crystal	symmetry	method	Se–neighbour distance averaged over the 6 closest atoms [angstrom]	S–neighbour distance averaged over the 6 closest atoms [angstrom]
Ag3Cr3Se2STe3	Cm	LDA	2.676	2.450